Simulation summary

HSE06 (partly with r²SCAN force constants) + T-matrix predicts that In on B's site in zinc-blende BP (F-43m) (neutral) (remark: not checked against measurements; from a small supercell, whose images affect the defect strongly) has a phonon frequency at the scattering resonance of 3.4 THz. PBEsol (partly with r²SCAN force constants) + T-matrix predicts that the point defect Cl(C) in cubic diamond (C) (+2 charge state with 1 unpaired e⁻) (remark: not checked against measurements; leaves out scattering by the defect's spin or reorientation; from a small supercell, whose images affect the defect strongly; the force constants are rough) has a phonon frequency at the scattering resonance of 4.9 THz. HSE06 (partly with r²SCAN force constants) + T-matrix predicts that the point defect In(B) in cubic BAs (#216) (electrically neutral) (remark: not checked against measurements; from a small supercell, whose images affect the defect strongly) has a phonon frequency at the scattering resonance of 2.8 THz. HSE06 (partly with r²SCAN force constants) + T-matrix gives the point defect P(C) in 4H-SiC (4H polytype, quasicubic carbon site, +1 charge state) (remark: not checked against measurements; the defect's scattering is probably a little low; a weak resonance can come from the cell's size) a phonon frequency at the scattering resonance of 7.2 THz. PBEsol (partly with r²SCAN force constants) + T-matrix gives the point defect H(O) in alpha-BeO (net charge +1 e) (remark: not checked against measurements; the defect's scattering is probably a little low; a weak resonance can come from the cell's size) a phonon frequency at the scattering resonance of 6.5 THz. HSE06 (partly with r²SCAN force constants) + T-matrix gives the point defect C(i) in Si (electrically neutral) (remark: not checked against measurements; rough, as its electronic state depends on the k-points; rough, as an atom is too loosely held to be harmonic) a phonon frequency at the scattering resonance of 2.6 THz. r²SCAN + T-matrix predicts that the point defect F(i) in c-BN (net charge +1 e) (remark: not checked against measurements; the defect's scattering is probably a little low; a weak resonance can come from the cell's size) has a phonon frequency at the scattering resonance of 4.3 THz. r²SCAN + T-matrix predicts that the point defect O(i) in AlAs (electrically neutral) (remark: not checked against measurements; rough, as an atom is too loosely held to be harmonic) has a phonon frequency at the scattering resonance of 0.55 THz. r²SCAN + T-matrix gives a vacant In lattice site in InP (net charge -3 e) (remark: not checked against measurements; the defect's scattering is probably a little low; a weak resonance can come from the cell's size; the change in the bonds probably reaches beyond the atoms calculated; a lower structure may have been missed; this charge state may not be the stable one) a phonon frequency at the scattering resonance of 3.0 THz. PBEsol (partly with r²SCAN force constants) + T-matrix predicts that Er on Ga's site in zinc-blende GaAs (F-43m) (neutral) (remark: not checked against measurements; from a small supercell, whose images affect the defect strongly) has a phonon frequency at the scattering resonance of 1.2 THz. HSE06 (partly with r²SCAN force constants) + T-matrix gives Ga on Mg's site in MgO (Fm-3m) (charge +1) (remark: not checked against measurements; the defect's scattering is probably a little low; a weak resonance can come from the cell's size) a phonon frequency at the scattering resonance of 5.5 THz. PBEsol (partly with r²SCAN force constants) + T-matrix predicts that the point defect In(Ge) in zinc-blende Ge0.5Si0.5 (ordered cell, defect charge -1) (remark: not checked against measurements; the real, disordered material conducts heat much less well) has a phonon frequency at the scattering resonance of 2.1 THz. HSE06 (partly with r²SCAN force constants) + T-matrix gives F on N's site in wurtzite GaN (P63mc) (neutral, F relaxed off the site, like an interstitial beside a vacancy) (remark: not checked against measurements; rough, as an atom is too loosely held to be harmonic) a phonon frequency at the scattering resonance of 2.1 THz. HSE06 (partly with r²SCAN force constants) + T-matrix predicts that the point defect H(O) in sapphire (Al2O3) (q = -1, H displaced from the lattice site on relaxation, similar to a vacancy–interstitial complex) (remark: not checked against measurements; the defect's scattering is probably a little low; a weak resonance can come from the cell's size) has a phonon frequency at the scattering resonance of 3.8 THz. r²SCAN + T-matrix gives the point defect Y(Ga) in GaP (electrically neutral) (remark: not checked against measurements) a phonon frequency at the scattering resonance of 1.8 THz. HSE06 (partly with r²SCAN force constants) + T-matrix predicts that P on O's site in bixbyite In2O3 (Ia-3) (charge +5, P relaxed off the site, like an interstitial beside a vacancy) (remark: not checked against measurements; the defect's scattering is probably a little low; a weak resonance can come from the cell's size; rough, as an atom is too loosely held to be harmonic) has a phonon frequency at the scattering resonance of 1.0 THz. r²SCAN + T-matrix predicts that the point defect Er(Si) in beta-Si3N4 (#176) (net charge -1 e) (remark: not checked against measurements; the defect's scattering is probably a little low; a weak resonance can come from the cell's size; this method makes the pure crystal's conductivity far too high) has a phonon frequency at the scattering resonance of 2.3 THz. PBEsol (partly with r²SCAN force constants) + T-matrix predicts that P on Al's site in wurtzite AlN (P63mc) (charge -2, P relaxed off the site) (remark: not checked against measurements; the defect's scattering is probably a little low; a weak resonance can come from the cell's size) has a phonon frequency at the scattering resonance of 2.7 THz. PBEsol (partly with r²SCAN force constants) + T-matrix predicts that the point defect C(i) in Ge (+1 charge state with 1 unpaired e⁻) (remark: not checked against measurements; leaves out scattering by the defect's spin or reorientation; rough, as its electronic state depends on the k-points; the host's gap nearly or wholly closes in this functional; the force constants are rough; sensitive to a small gap between the defect's levels) has a phonon frequency at the scattering resonance of 1.5 THz. r²SCAN + T-matrix gives C on In's site in zinc-blende InAs (F-43m) (charge +1) (remark: not checked against measurements; the defect's scattering is probably a little low; a weak resonance can come from the cell's size; the host's gap nearly or wholly closes in this functional) a phonon frequency at the scattering resonance of 2.6 THz.